| crystal | system | method | remark | Al 2p3/2 BE shift from the substrate signal [eV] |
|---|---|---|---|---|
| a-Al2O3 (7.2 F/nm²) | surface Al atom (bonded to 2 F and O, and to 2 F of the adsorbate; level with the adsorbate-free surface's top heavy atom) beside reacted MoF6 (turned into F6MoO (with O from the slab, on Al)), areal coverage of 0.90 per square nanometer | PBEsol ΔSCF on r2SCAN+rVV10 geometries | its lab check passed, but had no case like this; one small patch, and a learned potential made the glass; the surface is metastable, as it has a lower form; other products may be lower | 0.56 |